Calculated properties

α-PbO2-type TiO2 with 1 Bi for Ti and 1 Ta for Ti in 16 formula units, lowest arrangement found, stress-free / DFT (LDA) (remark: the same calculation in r2SCAN+rVV10 missed its lab check; the rutile cell can't hold a distortion that may lower it; these methods wrongly put other TiO2 phases below rutile; the α-PbO2-type cell's phonons weren't tested) / total-energy difference (this phase minus rutile): -52.3 meV per formula unit
tetragonal (P42/nmc) HfO2 with La on 6.25% of the cation sites and compensating vacancies on 1.56% of the O sites, clamped to the polar phase's (001) plane at -3% biaxial strain, in its own lowest orientation, one quasi-random Hf30La2O63 cell / HSE06 on r²SCAN+rVV10 geometries (remark: the same calculation in r2SCAN+rVV10 missed its lab check; the tetragonal cell is distorted, and is tetragonal only on average) / relative energy (polar Pca2_1 film = 0): 23.0 meV per formula unit
uncovered Mo(110) substrate, one impact of a neutral 25 eV Kr atom, at normal incidence, aiming point 0.1 Å from the highest Mo atom, line of incidence 0.10 Å from surface Mo and 1.47 Å from Mo at a depth of 2.1 Å, substrate at 0 K / r²SCAN molecular dynamics (remark: not checked against measurements; a longer run might end differently; one trajectory, not a mean) / number of substrate bonds left broken: 0.00
reaction Hf(CH3O)(MeCp)2(CH3)* → Hf(MeCp)2(CH3)* + CH3O* on Si-terminated HfSi(210) (axes b < c < a) / RPBE//rev-vdW-DF2 (remark: this method puts whole depositions too far uphill) / energy of reaction with all species adsorbed separately: 0.04 eV
adsorbed CF$_{2}$ on Ge(111):Cl with every surface Ge site bearing one Cl, undissociated, 0.80 molecules/nm² / r²SCAN+rVV10 (remark: at best metastable, as a reacted form is lower in r2SCAN+rVV10) / adsorbate charge state from Bader charge analysis (net charge, electron gain negative): 0.00 e / adsorption-induced change in vacuum level, ΔE$_{vac}$: 0.04 eV
the gas-phase abstraction Rh(EtCp)(cod) + H → Rh(cyclo[C(CH2CH2)CHCHCHCH])(cod) + H2, cod: 1,5-cyclooctadiene / ωB97X-D3(BJ) / 298 K reaction entropy at 1 bar: 28.2 J/(mol K) / ZPE contribution to the enthalpy of reaction: -13.7 kJ mol⁻¹
otherwise H-passivated Si(001)-2×1 surface, reaction SiH2Br2(g) → SiH2Br* + Br* (dissociative adsorption) at neighbouring atoms of two dimers in one row (bare Si and bare Si), 2.36 nm² surface cell / r²SCAN+rVV10 (remark: not checked against measurements) / adsorption energy prior to reaction, negative for binding: -0.42 eV / E$_{rxn}$ (product vs. separated reactants): -2.63 eV
reactant complex of the gas-phase abstraction Pt(MeCp)(CH3)3 + F → Pt(cyclo[C(CH2)CHCHCHCH])(CH3)3 + HF, total electron spin 1/2 / ωB97X-D3(BJ) / entropy change from the isolated reactants at 298 K and 1 bar: -112.8 J/(mol K) / Pt–F bond length (additional bond between the reactants): 2.04 Å / Pt–F Mayer BO (additional inter-reactant bond): 0.50 / net charge of the first reactant fragment from Hirshfeld population analysis: 0.40 e / net spin population on the first reactant fragment: 0.98
solid Os(C10H14)(acac)2 (C10H14 has SMILES CC1=CCC2C=CCC1C2), hypothetical molecular crystal built by substitution into the Ru analogue's structure, P21/c, 4 f.u. per primitive cell / rev-vdW-DF2 (remark: this method missed its lab check on differences between like compounds; this functional's sublimation energies depend on the pseudopotentials) / electronic sublimation energy (no vibrational corrections): 133.7 kJ mol⁻¹ / latent heat of sublimation at 298 K, estimated by subtracting 2RT from the static energy: 128.8 kJ mol⁻¹ / rigid-molecule static sublimation energy (in-crystal molecular geometry): 137.9 kJ mol⁻¹ / ΔE$_{intra}$ (crystal conformation → relaxed gas-phase conformation): -4.1 kJ mol⁻¹
anatase TiO$_{2}$(101), fluorinated, with 5.2 terminal F and 5.2 bridging F nm⁻², etch step *TiF2 + HF(g) → *TiF2-F + H (on 1 O) (HF splitting its H-F bond), 1.16 nm² surface cell / transition-state theory on RPBE//r²SCAN+rVV10 (remark: not checked against measurements) / log10 of the elementary-step rate per free surface site in s⁻¹ from the gas at p = 1 Torr and T = 25 °C: -21.1 / log10 of the elementary-step rate per free surface site in s⁻¹ from the gas at p = 1 Torr and T = 250 °C: -11.1 / log10 of the elementary-step rate per free surface site in s⁻¹ from the gas at p = 1 Torr and T = 600 °C: -5.8
hafnon (HfSiO$_{4}$), defect pair of F incorporated on the O sublattice and Ti incorporated on the Hf sublattice, charge 0, spin 1/2, about Cs symmetry, nucleus: F with 1 Si at 1.65 Å and 1 Hf at 2.23 Å, part of the defect, 2.77 Å from the atom with the most spin / r²SCAN on HSE06 geometries (remark: in a test radical the isotropic part was over 25% off the all-electron value) / isotropic part of the fluorine-19 hyperfine coupling: 128 MHz / anisotropic ¹⁹F hyperfine constant b (A∥ = a + 2b): 16.4 MHz
amorphous Ga-Zn oxide (Ga:Zn = 2:1), O atom (neighbours Ga at 1.81 Å (which has 4 O), Ga at 1.87 Å (4 O), Ga at 1.92 Å (5 O)), defect-free, quenched sample 7 / LAK ΔSCF on r²SCAN geometries (remark: not checked against measurements; a learned potential made the glass) / O 1s core-level shift (CLS) from the mean O binding energy in the pristine film: -0.08 eV
gas-phase proton-transfer reaction Ta(CH$_{3}$)$_{2}$(NH$_{2}$)Cl$_{2}$ + NH$_{3}$ → Ta(CH$_{3}$)(NH$_{2}$)$_{2}$Cl$_{2}$ + CH$_{4}$ / ωB97X-D3(BJ) / 298 K reaction entropy at 1 bar: -13.7 J/(mol K) / ZPE contribution to the enthalpy of reaction: 3.0 kJ mol⁻¹
reaction [Ga(H$_{2}$O)$_{6}$]³⁺ + C$_{5}$H$_{7}$NO$_{4}$²⁻ ⇌ [Ga(C$_{5}$H$_{7}$NO$_{4}$)(H$_{2}$O)$_{3}$]⁺ + 3 H$_{2}$O in aqueous solution, ligand, in any protonation state: L-glutamate / r²SCAN-D4/SMD//B3LYP-D4 with 12 explicit outer waters (remark: the same calculation in ωB97M-V/SMD missed its lab check; the method's mean absolute error on like measurements is 2.9 log units) / log10 of the complex formation constant at 25 °C: 10.9
AlNi in Pm$\bar{3}$m, no. 221, brittle cleavage along a (110) sheet of Al solutes occupying Ni lattice sites, 2.16 Al/nm², i.e. 1 Al per 4 primitive in-plane cells, neutral cell, separation between atomic layers 2.02 Å apart, mixed Ni + Al termination on each side / PBEsol on rescaled r²SCAN geometries (remark: not checked against measurements) / relaxed ΔW$_{sep}$ per Al atom (bulk-to-surface E$_{seg}$, negative if embrittling): -1.29 eV / change in relaxed work of separation ΔW$_{sep}$/W$_{sep}$,0 relative to the pure crystal: -12.3 % / ideal work of separation to form two relaxed surfaces: 3.18 J/m2
InP in F-43m, ordered alloy with As on 1 of 8 P sites, neutral In8P7As cell of symmetry F-43m, in shear on (111) along [11-2], other stresses relaxed / DFT-r2SCAN / interatomic distance of the most elongated In-As neighbor pair at 38.5% applied shear strain: 2.706 Å / interatomic distance of the most elongated In-As neighbor pair at 42% applied shear strain: 2.727 Å / interatomic distance of the most elongated In-As neighbor pair at 45.5% applied shear strain: 2.769 Å
InGaZnO4 in P2/m, Al on Ga's site next to interstitial O, with its cations ordered, net spin 0 μB at charge +2 and 1 μB at charge +1 / DFT-r2SCAN (remark: one charge would lose its carrier to a band) / configuration-coordinate difference ΔQ between the q = +2 and q = +1 equilibrium geometries: 9.09 amu^½ Å / maximum displacement of any atom between the q = +2 and q = +1 geometries: 0.87 Å
ordered Hf$_{0.5}$Zr$_{0.5}$O$_{2}$ in Pc, no. 7, defect pair of Ta incorporated on the Hf sublattice and a H interstitial, polar orthorhombic phase, Hf and Zr in alternate (001) planes, charge +1, spin 1/2, about C1 symmetry, nucleus: Hf with 7 O at 2.08 to 2.21 Å and 1 H at 2.44 Å, 3.85 Å from the atom with the most spin / r²SCAN on HSE06 geometries (remark: this charge is never the stable one) / ∫(ρ↑ − ρ↓) dV over the atom's Voronoi cell: 0.006 electrons
gaseous MoOCl3, name: trichlorooxomolybdenum / G0W0@ωB97X-D3(BJ)//ωB97X-D3(BJ) (remark: not checked against measurements) / ionisation energy of occupied level 1, counted from the highest, degenerate levels grouped: 9.2 eV / ionisation energy of occupied level 2, counted from the highest, degenerate levels grouped: 11.8 eV / ionisation energy of occupied level 3, counted from the highest, degenerate levels grouped: 12.0 eV / ionisation energy of occupied level 4, counted from the highest, degenerate levels grouped: 12.1 eV / ionisation energy of occupied level 5, counted from the highest, degenerate levels grouped: 12.3 eV / ionisation energy of occupied level 6, counted from the highest, degenerate levels grouped: 12.8 eV
Rh in Fm-3m, solute Sn on the (111) surface, unreconstructed, with the B step (close-packed, with a triangular microfacet), on the vicinal (332) surface with terraces 12.3 Å wide, one Sn per 8.0 Å of step, relative to Sn in place of a top-layer Rh atom in the terrace's middle / RPBE on rescaled PBEsol geometries (remark: not checked against measurements) / relative energy of the solute on a step-edge Rh lattice site: -0.34 eV / substitutional site energy at a surface-layer Rh position at the step bottom: 0.76 eV / E$_{site}$ (solute adatom attached to the step, μ_Rh = E$_{bulk}$ per atom): -0.12 eV / relative energy of the adatom-on-terrace configuration (additional Rh atom taken at the bulk energy per atom): 0.48 eV
SiO$_{2}$(101) (α-cristobalite, single SiOH: 4.9 nm⁻²), Si atom (in C6H18SbSi2Zn; bonded to 3 C and Sb; one of 2 alike) of the adsorbed product of the step O-ZnCl* + Sb(SiMe3)3 → O-Zn(Sb(SiMe3)2)* + SiMe3Cl (earlier: ZnCl2 binds at O-H and loses Cl as HCl), surface concentration Γ = 0.61 nm⁻² / r²SCAN ΔSCF on r²SCAN+rVV10 geometries (remark: its lab check passed, but had no case like this; the product may have lower forms) / Si 2p3/2 CLS in the initial-state approximation, relative to the substrate peak: -2.10 eV
oxygen vacancy in amorphous mixed In–Ta oxide, metal ratio In:Ta = 5:1, O coordination 2 In + 1 Ta, mean of 4 sites / DFT-HSE06 (remark: a learned potential made the glass; probably too shallow; leaves out levels buried in the valence band; some of its traps are shallow in r2SCAN, and may ionise in a larger cell) / occupied defect Kohn–Sham eigenvalue relative to the CBM, charge 0: -1.30 eV
glassy Ta$_{3}$N$_{5}$, reaction Ta-N + H2S → Ta-SH + H-N of one molecule with one Ta-N bond, at the bond giving the lowest saddle point located / rev-vdW-DF2 on r²SCAN+rVV10 geometries (remark: barely checked against measurements; a learned potential made the glass; probably about 0.2 eV too low, to judge by coupled cluster on molecules; the search is unsure in glasses with a metal; the molecule may have easier ways to react; the attacked bond doesn't fully break) / barrier height from the molecule's lowest-energy configuration adjacent to the bond: 0.35 eV
the reaction SiH4* → SiH3* + H* on Ru(0001) precovered with 6.9 Cl per nm², 1.02 nm² cell / harmonic transition-state theory on optB88-vdW//rev-vdW-DF2 (remark: the same calculation in rev-vdW-DF2 missed its lab check on clean surfaces' barriers) / log10 k$_{b}$ (s⁻¹ per site, unit coverages) at 300 °C: 9.8
Ti$_{2}$CN in I4$_{1}$/amd, no. 141, Mn diffusion by exchange with a vacancy, alloy with ordered site occupancy, diffusing atom at a Ti lattice site, forming a pair with a missing Ti atom / optB86b-vdW on r²SCAN geometries / m_Mn at the TS: 1.68 μ_B
gaseous Mo(CO)6, name: hexacarbonylmolybdenum / ωB97M-V//ωB97X-D3(BJ) / adiabatic electron affinity (AEA): 0.30 eV
gas-phase protolysis Pt(MeCp)(CH3)2F + HF → Pt(MeCp)(CH3)F2 + CH4 / PW6B95-D3(BJ)//ωB97X-D3(BJ) (remark: the same calculation in ωB97M-V missed its lab check on transition metals' reaction enthalpies) / ΔH of reaction at 298 K: 16.8 kJ mol⁻¹
monoclinic ZrO$_{2}$, defect pair of La incorporated on the Zr sublattice and a missing O atom, charge -2, spin 1/2, on the O site with 3 Zr at a mean 2.09 Å, about C1 symmetry, nucleus: La with 7 O at 2.26 to 3.16 Å, part of the defect, 3.57 Å from the atom with the most spin / r²SCAN on HSE06 geometries (remark: hardly checked against measurements for such a metal; the isotropic part lacks core polarization) / isotropic HFCC for lanthanum-139: 6.95 MHz / anisotropic HF constant b of ¹³⁹La (defined by A∥ = a + 2b): 6.58 MHz
gas-phase ligand exchange MoCp2Cl2 + AlH3 → MoHCpCl2 + AlH2Cp / PBE0-D3(BJ)//ωB97X-D3(BJ) (remark: not checked against measurements) / 298 K enthalpy of the transition structure for elementary step 1 of 2 on the singlet PES relative to infinitely separated reactants: 67.3 kJ mol⁻¹
amorphous In-Ga oxide (In:Ga = 1:5), O atom (bonded to 1 In and 2 Ga; 2.76 Å from the defect) at an O vacancy (charge 0; the missing O was bonded to 1 In and 2 Ga; nearest metals Ga at 1.4 Å, In at 1.7 Å, Ga at 2.6 Å, Ga at 3.5 Å and Ga at 3.5 Å) / DFT-r2SCAN (remark: such values missed their lab check; a learned potential made the glass; includes a lasting rearrangement of the glass) / C_Q (e²qQ/h) of ¹⁷O: 4.53 MHz / electric field gradient asymmetry parameter: 0.49
interstitial Zn in amorphous W$_{39}$Si$_{23}$N$_{38}$, initially placed in the largest voids and relaxed, averaged over sites / DFT-r2SCAN (remark: a learned potential made the glass) / q$_{Bader}$(Zn) at the lowest-barrier saddle point: 0.55 e / Bader atomic volume of Zn at the saddle point of the lowest-barrier jump: 12.2 Å3 / μ(Zn) at the saddle point, lowest-barrier hop: 0 μ_B / distance between Zn and the closest neighboring atom at the saddle point of the lowest-barrier jump: 2.03 Å
TaN in P$\bar{6}$2m, no. 189, Pd incorporated on the Ta sublattice, lowest-energy inequivalent site, rich limits bounded by the elemental phases or spontaneous vacancy formation, competing compounds not considered / RPBE on r²SCAN geometries (remark: not checked against measurements; may not be converged with the cell's size) / dissolution energy of Pd from bulk Pd (Ta-rich): 3.45 eV / dissolution energy of Pd from bulk Pd (N-rich): 1.48 eV